Simulation summary

Task: estimate the ωB97M-V//ωB97X-D3(BJ) result for the gas-phase reaction Mo(cyclo[CH2CHCHCHCHCHCH])(CO)2 + SiH3OH → MoH(cyclo[CH2CHCHCHCHCHCH])(OSiH3)(CO)2 (second reactant: a molecular model of a lone silanol, in its smallest model; surface modeled: silica) (remark: not checked against measurements).
Answer: enthalpic barrier at 298 K from infinitely separated reactants along the singlet reaction path 2.5 kJ mol⁻¹

Task: estimate the ωB97M-V//ωB97X-D3(BJ) result for the gas-phase conversion of IrCl3 to Ir(SiH3)Cl2 via silylation by Si2H6 with release of SiH3Cl (remark: not checked against measurements; strong spin-orbit coupling is left out).
Answer: H(TS) − H(separated reactants) at 298 K on the triplet (S = 1) surface -50.7 kJ mol⁻¹

Task: estimate the ωB97M-V//PBE0-D3(BJ) result for the gas-phase reaction AlH2Cp → AlH + CpH (remark: this method missed its lab check on main-group barriers; a bond opens before this saddle, over an unknown barrier).
Answer: one-step enthalpy of activation, 298 K 215.6 kJ mol⁻¹

Q: What does ωB97M-V//ωB97X-D3(BJ) give for the gas-phase reaction Si(CH3)2(N(CH3)2)2 + cyclo[OSiH2OSiH2] → Si(CH3)2(N(CH3)2)(OSiH2OSiH2N(CH3)2) (second reactant: a molecular model of a siloxane ring of two Si; surface modeled: silica) (remark: not checked against measurements)?
A: The enthalpic barrier at 298 K from infinitely separated reactants along the singlet reaction path is 2.4 kJ mol⁻¹.